{"compound": "Ru(0001) surface step CH3CH(CH3)OH(a) → CH3CH(CH3)O(a) + H(a) (1.9 MeCp/nm² preadsorbed)", "system": "cell cross-section 1.59 nm^2", "method": "harmonic transition-state theory on r2SCAN+rVV10//rev-vdW-DF2", "remark": "the same calculation in rev-vdW-DF2 missed its lab check on clean surfaces' barriers; any barrier to entering the layer is left out; may be too fast, as any rise to the separated fragments isn't counted", "log10 of the reaction probability per collision from the gas (300 °C, if the layer doesn't block it)": -0.2}